{"compound": "FePt2Ni3", "space_group": "Pmmm", "system": "at 4 GPa", "method": "DFT-PBEsol", "DOS near E_F (about ±0.2 eV) [states/eV per atom]": 1.134, "spin polarisation in the vicinity of the Fermi level [%]": -45.89, "largest on-site spin moment [Bohr magnetons]": 2.793}
{"compound": "CaAu5Si2", "space_group": "Immm", "system": "-0.5% uniaxial strain along [010]", "method": "DFT (LDA)", "DOS near E_F (about ±0.2 eV) [states/eV per atom]": 0.313}
{"compound": "IrCoRhAl4", "space_group": "Amm2, orthorhombic", "system": "-2% biaxial strain in the (001) plane", "method": "DFT-HSE06", "DOS near E_F (about ±0.2 eV) [states/eV per atom]": 0.260, "strain energy per atom [meV atom⁻¹]": 13.70, "average in-plane normal stress (+ tensile, − compressive) [GPa]": -8.271}
{"compound": "RhRu7", "space_group": "P-6m2, hexagonal", "system": "at 10 GPa", "method": "DFT-PBEsol", "DOS near E_F (about ±0.2 eV) [states/eV per atom]": 1.363}
{"compound": "AuPbBi", "space_group": "P3m1, trigonal", "system": "-1% biaxial strain in the (0001) plane", "method": "DFT-r2SCAN", "DOS near E_F (about ±0.2 eV) [states/eV per atom]": 0.438, "Fermi velocity averaged over the Fermi surface [10⁵ m/s]": 9.226, "average in-plane normal stress (+ tensile, − compressive) [GPa]": -0.436}
{"compound": "LaYNi2Ge4", "space_group": "Amm2, orthorhombic", "system": "+1.5% biaxial strain in the (001) plane, other dimensions held", "method": "BLYP", "DOS near E_F (about ±0.2 eV) [states/eV per atom]": 0.466}
{"compound": "Sc5GeS4", "space_group": "I4/m", "method": "DFT-PBEsol", "DOS near E_F (about ±0.2 eV) [states/eV per atom]": 0.417}
{"compound": "Ni3Ga", "space_group": "I4/mmm, tetragonal", "method": "DFT (LDA)", "remark": "doubtful: the average over energy may be far from the value at the Fermi level itself, and can even change the other way", "DOS near E_F (about ±0.2 eV) [states/eV per atom]": 1.265}
{"compound": "MoSiC2", "space_group": "P-4m2, tetragonal", "system": "at 7.5 GPa", "method": "DFT-r2SCAN", "DOS near E_F (about ±0.2 eV) [states/eV per atom]": 0.684, "Fermi velocity averaged over the Fermi surface [10⁵ m/s]": 3.835}
{"compound": "SrNbF6", "space_group": "Fm-3m, cubic", "method": "WC", "remark": "doubtful: the average over energy may be far from the value at the Fermi level itself, and can even change the other way", "DOS near E_F (about ±0.2 eV) [states/eV per atom]": 1.782}
{"compound": "Pt2Cu2Al", "space_group": "R-3m, rhombohedral", "method": "DFT-PBEsol", "DOS near E_F (about ±0.2 eV) [states/eV per atom]": 0.583, "Hill shear modulus [GPa]": 68.91, "Young's modulus (Voigt–Reuss–Hill average) [GPa]": 185.1, "elastic stiffness c11 [GPa]": 315.0, "elastic stiffness c12 [GPa]": 156.7, "elastic stiffness c13 [GPa]": 123.4}
{"compound": "MgHfZn", "space_group": "P4/nmm, tetragonal", "method": "DFT (LDA)", "DOS near E_F (about ±0.2 eV) [states/eV per atom]": 0.561}
{"compound": "MoWC2", "space_group": "P-6m2", "method": "v2-sregTM", "DOS near E_F (about ±0.2 eV) [states/eV per atom]": 0.181, "Fermi velocity averaged over the Fermi surface [10⁵ m/s]": 5.105}
{"compound": "Ta2Mn3Al", "space_group": "P4/mmm, tetragonal", "system": "-2.4% biaxial strain in the (110) plane", "method": "DFT-r2SCAN", "DOS near E_F (about ±0.2 eV) [states/eV per atom]": 0.742, "spin polarisation in the vicinity of the Fermi level [%]": 9.94, "largest on-site spin moment [Bohr magnetons]": 2.383}
{"compound": "Zr3NiO", "space_group": "Cmcm, orthorhombic", "system": "+2.25% biaxial strain in the (010) plane", "method": "DFT-PBEsol", "remark": "doubtful: the average over energy may be far from the value at the Fermi level itself, and can even change the other way", "DOS near E_F (about ±0.2 eV) [states/eV per atom]": 0.681}
{"compound": "Sn2Cd3Se3Te2", "space_group": "R-3m, rhombohedral", "method": "DFT-r2SCAN", "DOS near E_F (about ±0.2 eV) [states/eV per atom]": 0.146}
{"compound": "Hf2ZrTiN4", "space_group": "C2/m, monoclinic", "method": "DFT-r2SCAN", "DOS near E_F (about ±0.2 eV) [states/eV per atom]": 0.363}
{"compound": "Sc2RuIr", "space_group": "Fm-3m", "method": "DFT-HSE06", "DOS near E_F (about ±0.2 eV) [states/eV per atom]": 0.398, "Fermi velocity averaged over the Fermi surface [10⁵ m/s]": 8.608, "Hill shear modulus [GPa]": 86.23, "Young's modulus (Voigt–Reuss–Hill average) [GPa]": 221.3, "elastic stiffness c11 [GPa]": 309.0, "elastic stiffness c12 [GPa]": 100.7}
{"compound": "NiAs-type AlAs", "space_group": "P63/mmc, hexagonal", "system": "-1% biaxial strain in the (0001) plane", "method": "DFT-PBEsol", "DOS near E_F (about ±0.2 eV) [states/eV per atom]": 0.223, "Fermi velocity averaged over the Fermi surface [10⁵ m/s]": 6.241, "strain energy per atom [meV atom⁻¹]": 1.324, "average in-plane normal stress (+ tensile, − compressive) [GPa]": -1.450}
{"compound": "TiCuSiP", "space_group": "P4/nmm, tetragonal", "system": "on the lattice of ZrCuSiP", "method": "DFT (LDA)", "DOS near E_F (about ±0.2 eV) [states/eV per atom]": 0.282}
{"compound": "ZrSi2-type HfGe2", "system": "-1.5% uniaxial strain along [100]", "method": "DFT-PBEsol", "DOS near E_F (about ±0.2 eV) [states/eV per atom]": 0.278, "strain energy per atom [meV atom⁻¹]": 2.000, "uniaxial stress σ (positive in tension) [GPa]": -2.357}
{"compound": "MoWGe4", "space_group": "Cmmm, orthorhombic", "system": "at 4 GPa", "method": "TM", "DOS near E_F (about ±0.2 eV) [states/eV per atom]": 0.202}
{"compound": "CaRuSi3", "space_group": "Cmmm, orthorhombic", "method": "DFT-r2SCAN", "DOS near E_F (about ±0.2 eV) [states/eV per atom]": 0.437}
{"compound": "SrPtMnGe2", "space_group": "I-4m2, tetragonal", "method": "SCAN", "DOS near E_F (about ±0.2 eV) [states/eV per atom]": 0.387, "spin polarisation in the vicinity of the Fermi level [%]": 33.03, "largest on-site spin moment [Bohr magnetons]": 3.606}
{"compound": "Ni3Cu3Ga2", "space_group": "Pmmm", "system": "+1.5% biaxial strain in the (010) plane", "method": "DFT-PBEsol", "DOS near E_F (about ±0.2 eV) [states/eV per atom]": 0.326, "strain energy per atom [meV atom⁻¹]": 3.108, "average in-plane normal stress (+ tensile, − compressive) [GPa]": 2.939}
{"compound": "TiNb4C4", "space_group": "I4/m, tetragonal", "system": "+1% uniaxial strain along [110]", "method": "optB86b-vdW", "DOS near E_F (about ±0.2 eV) [states/eV per atom]": 0.485}
{"compound": "HgGe2SnSe4", "space_group": "Cmmm, orthorhombic", "system": "on the lattice of HgGe2SnS4", "method": "DFT (LDA)", "DOS near E_F (about ±0.2 eV) [states/eV per atom]": 0.292}
{"compound": "Cr2Ir3Zn", "space_group": "P4/mmm, tetragonal", "method": "DFT-PBEsol", "DOS near E_F (about ±0.2 eV) [states/eV per atom]": 0.783}
{"compound": "B4NP2Sb", "space_group": "P3m1", "method": "DFT-PBEsol", "DOS near E_F (about ±0.2 eV) [states/eV per atom]": 0.138}
{"compound": "Cs2VBr4I2", "space_group": "I4/mmm, tetragonal", "method": "vdW-DF-C09", "remark": "doubtful: the cells may be in different spin or electronic states, so their differences needn't come from the stated change", "DOS near E_F (about ±0.2 eV) [states/eV per atom]": 0.811}
{"compound": "Hf3Rh", "space_group": "Pm-3n, cubic", "method": "DFT-PBEsol", "DOS near E_F (about ±0.2 eV) [states/eV per atom]": 1.162}
{"compound": "ZrNbN", "space_group": "P4/nmm", "method": "DFT-PBEsol", "DOS near E_F (about ±0.2 eV) [states/eV per atom]": 0.450, "Hill shear modulus [GPa]": 101.9, "Young's modulus (Voigt–Reuss–Hill average) [GPa]": 264.1, "elastic stiffness c11 [GPa]": 315.7, "elastic stiffness c12 [GPa]": 176.0, "elastic stiffness c13 [GPa]": 138.8}